DFT results

Task: estimate the DFT-HSE06 result for CuAu-ordered AlInAs2.
Answer: total magnetic moment per atom 0.0 μB per atom

Task: estimate the DFT-PBEsol result for hexagonal WTa2C3 in P6_3mc.
Answer: total magnetic moment per atom 0.0 μB per atom

Task: estimate the DFT-r2SCAN result for orthorhombic VBiPb2O6 in Cmc2_1.
Answer: total magnetic moment per atom 0.0 μB per atom

Task: estimate the HSEsol result for Mg6Zn7GaTe7Se7 in R3.
Answer: total magnetic moment per atom 0.0 μB per atom

Q: What does DFT-PBEsol give for tetragonal GaTi4Ge3Sb3Te in P-4m2?
A: The total magnetic moment per atom is 0.0 μB per atom.

Q: What does r²SCAN+U give for βII-MnLi2SiO4?
A: The total magnetic moment per atom is 0.0 μB per atom.

Q: What does DFT-PBEsol give for Ca4AlSi3 in Imm2?
A: The total magnetic moment per atom is 0.0 μB per atom.

Q: What does DFT-r2SCAN give for monoclinic Ge2MoN4 in P2_1/m?
A: The total magnetic moment per atom is 0.0 μB per atom.